With WC, we obtain for Fe₂PtPd (space group Cmmm, No. 65) (at the lattice parameters of Fe₂PtNi) a DOS near E_F (about ±0.2 eV) of 0.584 states/eV per atom, a Fermi-surface average of v_F of 4.683 10⁵ m/s, a spin polarisation in the vicinity of the Fermi level of -31.81 % and a maximum spin magnetic moment on a single atom of 2.779 μB.
Calculations on MgAgZn2 (space group Fm-3m) (at 8 GPa) with DFT-LDA yield a DOS near E_F (about ±0.2 eV) of 0.217 states/eV per atom and a Fermi-surface average of v_F of 12.85 10⁵ m/s.
Calculations on ZrW₃TiC₅ (space group R3m, No. 160) ((0001)-plane biaxial strain: -1.2%) with GGA-PBE yield a DOS near E_F (about ±0.2 eV) of 0.438 states/eV per atom.
Calculations on PdAu (space group R3̄m, No. 166) (+2.4% uniaxial strain parallel to [11̄00]) with GGA-PBE (remark: doubtful: the average over energy may be far from the value at the Fermi level itself, and can even change the other way) yield a DOS near E_F (about ±0.2 eV) of 0.669 states/eV per atom.
Calculations on CoCu₃ (space group P6₃/mmc, No. 194) with GGA-PBEsol yield a DOS near E_F (about ±0.2 eV) of 1.129 states/eV per atom, a spin polarisation in the vicinity of the Fermi level of -70.93 % and a maximum spin magnetic moment on a single atom of 1.309 μB.
Calculations on Ag3Cu2NiSn2 (space group Pm) (-2.25% biaxial strain in the (001) plane) with GGA-PBE yield a DOS near E_F (about ±0.2 eV) of 0.382 states/eV per atom, a strain energy of 5.646 meV/atom and an average of the two in-plane principal stresses (tension taken as positive) of -2.218 GPa.
Calculations on W2CSi (space group R-3m) (at 1.5 GPa) with r²SCAN yield a DOS near E_F (about ±0.2 eV) of 0.505 states/eV per atom and a Fermi-surface average of v_F of 5.298 10⁵ m/s.
Calculations on MnCo2Pd5 (space group Pm) with GGA-PBEsol yield a DOS near E_F (about ±0.2 eV) of 0.992 states/eV per atom, a spin polarisation in the vicinity of the Fermi level of -56.01 % and a maximum spin magnetic moment on a single atom of 3.628 μB.
With GGA-PBE, we obtain for A15 Mo₃Si (space group Pm3̄n, No. 223) a DOS near E_F (about ±0.2 eV) of 0.447 states/eV per atom.
With LAK, we obtain for Ta₂Nb₂CN₃ (space group I4/mmm, No. 139) a DOS near E_F (about ±0.2 eV) of 0.454 states/eV per atom.
With GGA-PBE, we obtain for Pt₂Ni₂GeSi₃ (space group Pm, No. 6) ((100)-plane biaxial strain: +2%) a DOS near E_F (about ±0.2 eV) of 0.293 states/eV per atom, a strain energy of 8.006 meV/atom and an average of the two in-plane principal stresses (tension taken as positive) of 4.383 GPa.
With rVV10, we obtain for Ge₂C₃ (space group R3̄m, No. 166) (3 GPa) a DOS near E_F (about ±0.2 eV) of 0.166 states/eV per atom.